Simulation summary

- Cd2Sn3O8 (C2/m): PBEsol average electron effective mass 0.21 m₀
- CdHg<sub>2</sub>Zn<sub>2</sub>Se<sub>5</sub> (#160): HISS+SOC average electron effective mass 0.09 m₀